Simulation summary

Crystal, Space group, Case, Method, Remark, Result
SrZrAu₂, #123, -, PET-OMat-S (machine-learned potential), -, elastic constant C44 21.90 GPa; ν_VRH 0.334; isotropic aggregate V_P 3.111 km/s; aggregate shear-wave velocity V_S 1.554 km/s; Debye temperature derived from elastic moduli 180.1 K
ScCu₄In, #216, +0.8% [001] uniaxial strain, HSE06, without LO-TO splitting, highest Γ-point phonon frequency 291 1/cm
BaCaSb, #129, -, r2SCAN, -, bulk modulus B 30 GPa
CSi₅, #156, -, r2SCAN, -, DOS within ~0.2 eV of E_F 0.101 states/eV per atom
Ta2V2AlSn, C2/m, -, r2SCAN, -, V/N 16.3 Å³/atom
Hf₂SnS₂Se₄, #156, -, LDA, doubtful: the gap is so narrow that the bands may be inverted, conduction-band effective mass 0.42 mₑ
Al₄Pb, #87, -, LDA, -, E_form 0.22 eV atom⁻¹
LaAgCdP₂, #156, -, PBEsol, -, bulk modulus B 83 GPa
In₃AuBi₄, #121, -, PET-OMAD-S (machine-learned potential), -, elastic constant C44 5.29 GPa; ν_VRH 0.455
Ga4BSb5, Imm2, -, r2SCAN+rVV10, -, V/N 26.1 Å³/atom
Mn₄Fe₃Ni, #123, -, r2SCAN, -, largest local spin magnetic moment μ_spin 3.543 μB
BaAlGaO₄, #9, -, HSE06, -, isotropic aggregate V_P 5.435 km/s; aggregate shear-wave velocity V_S 2.903 km/s; Debye temperature derived from elastic moduli 388.4 K
Ba4AsBr5, Immm, -, AM05, -, conduction-band effective mass 0.46 mₑ
BaMgO₂, #152, -, r2SCAN+D3(BJ), -, V/N 16.8 Å³/atom
HfZrAl, #194, -, PET-OMat-S (machine-learned potential), -, lowest zone-centre optic mode frequency (negative when imaginary) 55.20 1/cm
Nb2AlC MAX phase, P63/mmc, -, PBEsol, -, V/N 14.3 Å³/atom